1. layered hexagonal (held flat) ZnO with Co on 8.33% of the cation sites, stress-free, one quasi-random Zn44Co4O48 cell: r²SCAN (remark: not checked against measurements) a-axis lattice constant 3.419 Å, c 4.464 Å
2. GaP (F-43m), C on P's site at the P core of the Lomer edge dislocation, Burgers vector 1/2⟨110⟩, line along ⟨110⟩, glide plane (001), core structure: 5/7 ring, one defect per 15.4 Å of line: HSE06 on r2SCAN geometries (remark: not checked against measurements; the crystal between the cell's cores is strongly sheared) equilibrium charge state q at the dislocation core for E<sub>F</sub> = E<sub>VBM</sub> + E<sub>g</sub>/2 -1 e, ground-state charge of the defect in bulk material away from the dislocation, E<sub>F</sub> at the middle of the band gap -1 e
3. 4H-SiC(0001) slab whose top Si atoms each carry one OH, ordered monolayer of the silanetriol C12H25F3O3Si (O-H* + R-Si(OH)3 → O-Si(OH)2R* + H2O, R = 12,12,12-trifluorododecyl), 4.07 molecules per nm², 1 per cell: BEEF-vdW on rev-vdW-DF2 geometries (remark: not checked against measurements; on the hexagonally stacked one of this polytype's two terraces; the silanes aren't cross-linked) grafting energy per molecule from the vapour onto the ungrafted surface (favourable when negative) -0.76 eV
4. GaF<sub>3</sub>(01-12), fivefold site, top Ga atom (originally bonded to 5 F) carrying 3 acnac (the surface has 3 F fewer; acnac = 4-iminopent-2-en-2-olate), 2.01 nm² cell: r2SCAN+rVV10 (remark: a state may be metastable) Bader charge on Ga 1.92 e, total Bader charge on the ligands -1.41 e, distance the Ga atom is displaced outwards 3.03 Å, shortest bond distance from the Ga atom to the surface 2.23 Å, remaining back-bond count of the Ga atom to the surface 2
5. reaction Ir(acac)(CO)2* → Ir(CH3C(O)CC(CH3)O)(CO)2* + H* on Ir(211) precovered with 5.5 H per nm², 1.82 nm² cell, acac: acetylacetonate: r2SCAN+rVV10//rev-vdW-DF2 (remark: the same calculation in rev-vdW-DF2 missed its lab check on clean surfaces' barriers; an adsorbed state may be short-lived; the barrier may be far too high, as the path may not begin at the reactant's lowest pose) E<sub>TS</sub> − E<sub>IS</sub>, with the adsorbed reactant as initial state 0.76 eV
6. a free-standing (211) film of 5 cation layers cut from antipolar orthorhombic (Pbca) HfO2, indexed on a 10.0 × 5.2 × 5.0 Å cell, with 4 × (O replaced by NH) on each face per 89 Å² cell: r2SCAN+rVV10 (remark: not checked against measurements) average bond length of 2-fold coordinated surface O 1.99 Å, average net atomic charge (Bader) of surface oxygen with 2 cation neighbors -1.27 e, average bond length of 3-fold coordinated surface O 2.14 Å, average net atomic charge (Bader) of surface oxygen with 3 cation neighbors -1.34 e, average bond length of 4-fold coordinated surface O 2.17 Å, average net atomic charge (Bader) of surface oxygen with 4 cation neighbors -1.34 e
7. clean (110) surface of molybdenum, band of the antisymmetric C-H stretch of CH2 bonded to C and three Mo (one mode per cell) at the reacting site before the step Et* → CH2=CH2* + H* (earlier: Et is adsorbed alone), 1.1 nm² cell: r2SCAN+rVV10 (remark: such values missed their lab check in r2SCAN+rVV10) harmonic frequency 2682 cm⁻¹, ν̃_harm with H replaced by ²H 1983 cm⁻¹
8. theta-aluminum(III) oxide, Hf-vacancy pair (Hf<sub>Al</sub>–V<sub>O</sub>), in its lowest form at each charge: DD-r2SCAN (remark: the supercell may bias an open shell's anisotropy; not checked against measurements) strain derivative of the formation energy in charge state 0 under tensile biaxial strain in the (001) plane -169 meV/%, slope of defect formation energy vs. axial tensile strain, uniaxial stress in the [100] direction, q = 0 -6 meV/%
9. wurtzite gallium mononitride (P6<sub>3</sub>mc), Mn-vacancy pair (Mn<sub>Ga</sub>–V<sub>Ga</sub>), charge +2, spin 5/2, about Cs symmetry, nucleus: N with 3 Ga at 1.93 Å, 3.89 Å from the atom with the most spin, mean of 2 alike: HSE (remark: a state with opposed spins is lower; the ground state is unsure) ¹⁴N isotropic hyperfine coupling constant 6.91 MHz, ¹⁴N anisotropic hyperfine constant b (A∥ = a + 2b) 7.87 MHz, ¹⁴N nuclear quadrupole coupling constant 4.55 MHz, η<sub>Q</sub> 0.05, spin density integrated over the atom's Voronoi cell 0.885 electrons, site-projected net spin of s character (PAW sphere) 0.023 electrons
10. α-cristobalite SiO<sub>2</sub>(101) at a hydroxyl coverage of 4.9 nm⁻² (one OH per silanol Si), reaction O-H* + GeCl4 + MeNH2 → O-GeCl3* + MeNH2·HCl (first ligand exchange), 1.63 nm² cell: transition-state theory on HSE06-D3(BJ)//r2SCAN+rVV10 with a CCSD(T) cluster correction (remark: r2SCAN+rVV10 missed its lab check on barriers; the products lie above the transition state) log10 surface reaction rate constant (s⁻¹, from the adsorbed state, 100 °C) 5.0, log10 surface reaction rate constant (s⁻¹, from the adsorbed state, 200 °C) 6.3, log10 surface reaction rate constant (s⁻¹, from the adsorbed state, 300 °C) 7.2, log10 surface reaction rate constant (s⁻¹, from the adsorbed state, 400 °C) 7.8
11. gas-phase oxidative addition Pt(acac)2 + CH3OH → PtH(CH3O)(acac)2, acac: acetylacetonate: transition-state theory with Eckart tunneling on ωB97M-V//ωB97X-D3(BJ) (remark: this method missed its lab check on rates; may be far slower at low pressure) log10 per-collision reaction probability (HPL, 100 °C) -31.6, log10 per-collision reaction probability (HPL, 200 °C) -26.0, log10 per-collision reaction probability (HPL, 300 °C) -22.3, log10 per-collision reaction probability (HPL, 400 °C) -19.7
12. hydrogen-covered GaN(0001), neutral As atom on N's site, H on three top atoms in four, 1.05 nm² cell: r2SCAN+rVV10 average arsenic–host bond length (arsenic in the second atomic layer) 2.35 Å, average As–host bond length for As in the sixth atomic layer 2.25 Å
13. Ta self-diffusion along the Σ11 (332)[1-10] symmetric tilt grain boundary in bcc Ta: r²SCAN (remark: this method missed its lab check) total activation energy for diffusion along [1-10] 2.88 eV, total activation energy for diffusion along [11-3] 2.28 eV, change in diffusion activation energy from bulk to boundary (direction of lowest activation energy) -1.62 eV
14. gas-phase dissociative electron attachment e⁻ + Se(NH2)(OtBu) → Se(OtBu) + NH2⁻: r2SCAN-D4//ωB97X-D3(BJ) (remark: not checked against measurements) thermodynamic threshold (T = 0 K) 1.86 eV
15. Be-doped polar orthorhombic Hf<sub>0.5</sub>Zr<sub>0.5</sub>O<sub>2</sub> (Pca2₁) with Be on 3.12% of cation sites and charge-compensating vacancies on 1.56% of O sites, (001) film at -2% biaxial strain, one quasi-random Zr16Hf15BeO63 cell, uniform polarization reversal with the polar and spacer layers swapping roles: r²SCAN (remark: the same calculation in r2SCAN+rVV10 missed its lab check; real films switch at far lower fields) forward-switching intrinsic E<sub>c</sub>, from the steepest gradient of the energy–polarization path 11.6 MV/cm, backward intrinsic coercive field (maximum-slope estimate from the switching path) 11.2 MV/cm
16. gas-phase ligand exchange between WO<sub>2</sub>(CH<sub>3</sub>)Cl and Al(CH<sub>3</sub>)<sub>3</sub> to form WO<sub>2</sub>(CH<sub>3</sub>)<sub>2</sub> and Al(CH<sub>3</sub>)<sub>2</sub>Cl: ωB97M-V//ωB97X-D3(BJ) (remark: not checked against measurements) enthalpy of reaction at 298 K -36.2 kJ mol⁻¹, Gibbs free energy of reaction at 100 °C and 1 bar -37.4 kJ mol⁻¹, Gibbs free energy of reaction at 200 °C and 1 bar -37.8 kJ mol⁻¹, Gibbs free energy of reaction at 300 °C and 1 bar -38.3 kJ mol⁻¹, Gibbs free energy of reaction at 400 °C and 1 bar -38.7 kJ mol⁻¹